Computed values

| compound | symmetry | system | functional | result |
|---|---|---|---|---|
| trigonal Ge5Si | P3m1 | (11-20) surface plane, H-passivated thin film, t = 6.1 Å | HSE06 | calculated smallest direct gap 2.176 eV |
| 2H-SiGe | - | - | PBE | volume 22 Å³/atom |
| Al4SnO8 | C2/m | neutral O vacancy (next to 3 Al), 26-atom cell | revPBE | calculated widest gap near the Fermi level 2.728 eV; calculated gap between filled and empty levels 2.728 eV |
| cubic AlMn2Nb | Fm-3m | - | PET-OMat-S (machine-learned potential) | energy of formation -0.3 eV/atom |